DFT results

We ran r²SCAN on Sr2TaSnO6 (P4/mmm) (at 5 GPa) and found that its mean density of states in a window of roughly ±0.2 eV centred on E_F is 0.233 states/eV per atom. When Mn6SnBi (P-6m2) is calculated with PBE, the mean density of states in a window of roughly ±0.2 eV centred on E_F is 0.836 states/eV per atom, the DOS spin polarization near E_F is 5.16 % and the largest local spin magnetic moment μ_spin is 1.760 Bohr magnetons. When GaAlNSb (P3m1) is calculated with rev-vdW-DF2, the mean density of states in a window of roughly ±0.2 eV centred on E_F is 0.271 states/eV per atom. When TaNb2C3 (P-3m1) (on the lattice of TaNb2N3) is calculated with PBEsol, the mean density of states in a window of roughly ±0.2 eV centred on E_F is 0.300 states/eV per atom. We ran LDA on Ti2IrCo2Al (Amm2) (+1.5% biaxial strain in the (100) plane) and found that its mean density of states in a window of roughly ±0.2 eV centred on E_F is 0.754 states/eV per atom. We ran PBEsol on ordered Ta0.5Nb0.5WMo (Amm2) (+1% uniaxial strain along [010]) and found that its mean density of states in a window of roughly ±0.2 eV centred on E_F is 0.488 states/eV per atom, its elastic strain energy is 1.434 meV atom⁻¹ and its axial stress under uniaxial loading (tensile positive) is 2.770 GPa. When FeNiGe2 (Pmc21) is calculated with WC, the mean density of states in a window of roughly ±0.2 eV centred on E_F is 0.764 states/eV per atom, the DOS spin polarization near E_F is -52.65 % and the largest local spin magnetic moment μ_spin is 1.116 Bohr magnetons. When a two-dimensional crystal of Ti3Se5S is calculated with revPBE, the mean density of states in a window of roughly ±0.2 eV centred on E_F is 0.248 states/eV per atom. We ran r²SCAN on Ge3C (P2/m) (+1.2% biaxial strain in the (001) plane) and found that its mean density of states in a window of roughly ±0.2 eV centred on E_F is 0.134 states/eV per atom, its elastic strain energy is 3.056 meV atom⁻¹ and its average in-plane stress (σ_xx + σ_yy)/2 (tensile > 0) is 2.241 GPa. We ran LDA (VWN) on Ru2Co (P63/mmc) and found that its mean density of states in a window of roughly ±0.2 eV centred on E_F is 1.070 states/eV per atom, its DOS spin polarization near E_F is 2.91 % and its largest local spin magnetic moment μ_spin is 0.900 Bohr magnetons. We ran WC on rock-salt zinc telluride and found that its mean density of states in a window of roughly ±0.2 eV centred on E_F is 0.446 states/eV per atom and its mean Fermi velocity ⟨v_F⟩ is 6.492 10⁵ m/s. When Pt3Se4Te2 (P-3m1) (+1.5% biaxial strain in the (0001) plane) is calculated with LDA (remark: doubtful: the k-mesh, or the interpolation on it, may be too coarse), the mean density of states in a window of roughly ±0.2 eV centred on E_F is 0.311 states/eV per atom.